Calculated properties

Task: estimate the r2SCAN result for orthorhombic Ag1 Ba4 Cu5 [Amm2].
Answer: net magnetization 0.00 μ_B/atom

Task: estimate the HSE06 result for triclinic Bi2 F15 Sb2 [P1].
Answer: net magnetization 0.00 μ_B/atom

Task: estimate the r2SCAN result for PdAg2F [R3m].
Answer: net magnetization 0.00 μ_B/atom

Q: What does r2SCAN+rVV10 give for trigonal C10 F1 Si10 [P-3m1]?
A: The net magnetization is 0.00 μ_B/atom.

Task: estimate the r2SCAN result for Sc2Ni21B6 [Fm-3m].
Answer: net magnetization 0.04 μ_B/atom

Q: What does r2SCAN give for cubic In2 Na1 Pd1 [Fm-3m]?
A: The net magnetization is 0.00 μ_B/atom.

Task: estimate the r2SCAN+rVV10 result for trigonal Bi2 Hf1 Sc1 [P-3m1].
Answer: net magnetization 0.00 μ_B/atom

Task: estimate the r2SCAN+rVV10 result for SrTe [P63/mmc].
Answer: net magnetization 0.00 μ_B/atom

Q: What does r2SCAN+rVV10 give for trigonal In1 Sb4 Te7 [P-3m1]?
A: The net magnetization is 0.00 μ_B/atom.

Q: What does HSEsol give for In16GeTe7S16 [Cmm2]?
A: The net magnetization is 0.00 μ_B/atom.

Q: What does r2SCAN give for Ni2Cd3Si [Fd-3m]?
A: The net magnetization is 0.00 μ_B/atom.

Q: What does r2SCAN+rVV10 give for rhombohedral Cd7 S1 Te6 [R3m]?
A: The net magnetization is 0.00 μ_B/atom.

Q: What does r2SCAN+U give for Ti2WO6 [P-31m]?
A: The net magnetization is 0.22 μ_B/atom.

Q: What does r2SCAN give for tetragonal Ag2 O2 Sr1 [I41/amd]?
A: The net magnetization is 0.00 μ_B/atom.

Task: estimate the r2SCAN+rVV10 result for Cs2Y10Ta2O21 [P21/m].
Answer: net magnetization 0.00 μ_B/atom

Task: estimate the r2SCAN result for K2Os2O9 [P-1].
Answer: net magnetization 0.00 μ_B/atom